Computed values

HSE06 hybrid DFT gives anti-K2NiF4-type Ca₄Sb₂O (in the Ca₄Bi₂O lattice) an avg. NN distance rNN of 2.725 angstrom and an avg. NN distance at the Sb site (9 neighbors) of 3.329 angstrom.
r2SCAN meta-GGA gives In₂ScBa [P4/mmm, no. 123] a density of 5.833 g/cm³, an avg. NN distance rNN of 3.247 angstrom, a unit-cell parameter a of 3.814 angstrom, a c-axis lattice parameter of 8.059 angstrom and an avg. NN distance at the Sc site (8 neighbors) of 3.113 angstrom.
BEEF-vdW gives Ga₆InAs₇ [I4̄m2, no. 119] a ΔHf of -0.3 eV atom⁻¹.
MACE-MPA-0 (machine-learned potential) predicts that ordered Ba₀.₂₅Sr₀.₂₅Ca₀.₅I₂ [Immm, no. 71] has a ΔHf of -1.8 eV atom⁻¹.
r2SCAN+rVV10 gives ordered Ga₀.₂₅Sc₀.₂₅Al₀.₅N [Cm, no. 8] an average volume per atom of 9 Å³ per atom.
LAK predicts that CaMg2Cd2 [I4/mmm] (on the lattice of CaMg2Zn2) has an electronic density of states near the Fermi level (within about 0.2 eV) of 0.474 states/eV per atom.
r2SCAN+D4 predicts that Na3GaP2O8 [C2/m] (remark: doubtful: it includes the strain energy of another functional's geometry) has a ΔHf of -2.5 eV atom⁻¹.
DD-PBE0 gives brownmillerite In₂Sr₂O₅ [Ima2, no. 46] ((100) biaxial strain, ε = -2.4%) a computed direct band gap of 2.992 eV.